K3Er2BiTe6 (space group C2/m) was studied in r2SCAN+rVV10, where its electron density of states mass equals 1.7 m_e, its effective density of conduction states at 300 K equals 5.3e+19 per cm³, its distance to the next conduction band equals 0.08 eV, its hole mass equals 1.8 m_e, its hole density of states mass equals 3.6 m_e and its effective density of valence states at 300 K equals 1.7e+20 per cm³.

Ca2Pd4Ga3Si (space group P-4m2) was studied in DFT-r2SCAN, where its bulk modulus equals 91 GPa.

Within r2SCAN shifted to the HSE06 gap, Y4AlSbS9 (space group Aea2) is found to have an onset of direct absorption at 1 per μm of 3.28 eV, a computed onset above band gap of 0.09 eV, an onset of direct absorption at 10 per μm of 3.50 eV, a direct absorption at 589 nm of 0.00 per μm and an efficiency of an ideal solar cell 0.5 μm thick by direct absorption of 2.3 %.

Within r2SCAN+rVV10 shifted to the HSE06 gap, Cs3Rb3Te2Se4 (space group P-62m) is found to have a refractive index at long wavelengths of 1.96, an electronic permittivity of 3.83, a refractive index at 589 nm of 2.08, a birefringence at long wavelengths of 0.389, a birefringence at 589 nm of 0.517 and an onset of direct absorption at 1 per μm of 3.34 eV.

CaAgAl3 (space group I4mm) was studied in DFT-r2SCAN, where its resistivity times mean free path along worst axis equals 15.7 ×10⁻¹⁶ Ω m².

MoAs2S (space group C2/m) was studied in DFT-r2SCAN, where its colour CIELAB (L*) equals 73, its colour CIELAB (a*) equals -2, its colour CIELAB (b*) equals 0.00 and its colour CIELAB (C*) equals 2.

Within r2SCAN+rVV10, Ba4CaCl10 (space group R-3m) is found to have a computed least direct gap of 5.52 eV.

Within DFT-r2SCAN, LaPdSn5 (space group P4/mmm) is found to have a unscreened plasma energy of free electrons of 5.12 eV, a least unscreened plasma energy over polarisations of 5.00 eV, a lowest plasmon of 13.36 eV, a plasmonic quality −ε1/ε2 at 633 nm of 0.59, a sunlight absorbed by an opaque piece of 28 % and a daylight through a 10 nm film of 18 %.

Within DFT-r2SCAN, Ba2Pd5P4 (space group Fmmm) is found to have a states at the Fermi level of 0.39 per eV per atom.

Sc12Co5Sn (space group Immm) was studied in DFT-r2SCAN, where its magnetic moment equals 0.0 μB per atom.

Within DFT-r2SCAN, Zr5AlSn3 (space group P63/mcm) is found to have a mean interband ε2 from 800 to 2500 nm of 27.

Within DFT-HSE06, Ca6N3I2Br (space group P-3m1) is found to have a computed band gap of 3.4 eV.

Fe2CoZn (space group P4/mmm) was studied in DFT-r2SCAN, where its interband ε2 (0.5 eV) equals 43, its interband ε2 (0.75 eV) equals 56, its interband ε2 (1 eV) equals 56, its interband ε2 (1.25 eV) equals 45, its interband ε2 (1.5 eV) equals 33 and its interband ε2 (2 eV) equals 21.

Within DFT-r2SCAN, Hf2Ni2Pt (space group P4/mbm) is found to have a resistivity times mean free path along worst axis of 14.9 ×10⁻¹⁶ Ω m².

Y2Co17H3 (space group R-3m) was studied in DFT-r2SCAN, where its mean Bader charge (Y) equals 1.73 e, its mean Bader charge (Co) equals -0.13 e and its mean Bader charge (H) equals -0.42 e.

Sr2La2CoFeO8 (space group Pm) was studied in r2SCAN+U, where its hole mass (along b) equals 2.1 m_e, its hole mass (along a) equals 2.4 m_e and its hole mass (normal to the ab plane) equals 26 m_e.

Within r2SCAN+rVV10, K2CaSnSe4 (space group I-42m) is found to have an electron density of states mass of 0.39 m_e, an effective density of conduction states at 300 K of 6.1e+18 per cm³, a distance to the next conduction band of 1.67 eV, a hole mass of 1.4 m_e, a hole density of states mass of 2.1 m_e and an effective density of valence states at 300 K of 7.7e+19 per cm³.

YMg2Zn2 (space group I4/mmm) was studied in DFT-r2SCAN (remark: elastically unstable), where its elastic constant (C11) equals 53.1 GPa, its elastic constant (C12) equals 73.4 GPa, its elastic constant (C13) equals 45.9 GPa, its elastic constant (C33) equals 96.5 GPa, its elastic constant (C44) equals 41.0 GPa and its elastic constant (C66) equals 52.4 GPa.

Within r2SCAN+rVV10, KRaAs (space group Pnma) is found to have a volume of 42 Å³ per atom.

Within DFT-HSE06, CuCoF4 (space group Cmmm) is found to have a sizes of the largest moments within atomic spheres (Co) of 2.63 μB and a sizes of the largest moments within atomic spheres (Cu) of 0.83 μB.

Nb3TeBr3Cl4 (space group P3m1) was studied in r2SCAN+rVV10, where its electron density of states mass equals 5.4 m_e, its effective density of conduction states at 300 K equals 3.1e+20 per cm³, its distance to the next conduction band equals 0.63 eV, its hole mass equals 11 m_e, its hole density of states mass equals 12 m_e and its effective density of valence states at 300 K equals 1e+21 per cm³.

Within DFT-r2SCAN, ZrRuRhSn (space group F-43m) is found to have a site moments (Ru) of 0.56 μB and a site moments (Rh) of 0.47 μB.

NaLiMoCl6 (space group P-31c) was studied in r2SCAN+U, where its volume equals 24 Å³ per atom.

ZrCo2Al5 (space group I4/mmm) was studied in DFT-r2SCAN, where its volume equals 14 Å³ per atom.